r2SCAN meta-GGA gives tetragonal AlCrRh4Ga2 in P4/mmm, tetragonal (at 3 gigapascals) a net magnetic moment of 0.00 μB per atom.